Calculations on an ordered monolayer of the alcohol C8H18O (R-OH → RO* + H*, R = octyl, H* on a surface anion) on anatase-type TiO2 with a clean exposed (101) plane with BEEF-vdW on rev-vdW-DF2 geometries (remark: this kind of calculation missed its lab check; at one density or more, protons moved, so the layer isn't quite the equation's product) yield a grafting density σ with minimum energy per molecule (σ = 2.58, 3.45 or 5.17) of 2.58 molecules/nm².
With transition-state theory on HSE06-D3(BJ)//r2SCAN+rVV10, we obtain for the reaction O-H* + MoCl5 → O-MoCl4* + HCl at a full inhibitor layer of acetylacetone (enol) (bound by Hacac + OH* → C5H7O2* + H2O; 3.6 per nm²) on amorphous Al2O3 surface with an OH density of 7.2 nm⁻² (1.11 nm² supercell, gas pressure 10 Pa) (remark: not checked against measurements; a surface atom is drawn up, over an unknown barrier; an unconfirmed saddle; one patch of a glass that a learned potential made; the adsorbed precursor is ionized, so this holds only at about one per cell; the slab has a lower form; with estimated vibrations) an Arrhenius activation energy of the surface reaction starting from the adsorbed state at 400 °C of 2.00 eV and a log10[k(400 °C)/s⁻¹] for the adsorbed precursor state reacting of -4.7.